First-principles data

DFT (r2SCAN) predicts that monoclinic Li₈Pb₃ [C2/m] has an enthalpy of formation of -0.40 eV/atom.